DFT results

* gas-phase reaction GaMe2(StBu) → GaMe2 + StBu: a collision-limit estimate on CCSD(T)//PBE0-D3(BJ) (remark: not checked against measurements) log10 of an upper bound on the high-pressure rate constant in s⁻¹ at 200 °C -20.1, log10 of an upper bound on the high-pressure rate constant in s⁻¹ at 300 °C -13.2, log10 of an upper bound on the high-pressure rate constant in s⁻¹ at 400 °C -8.4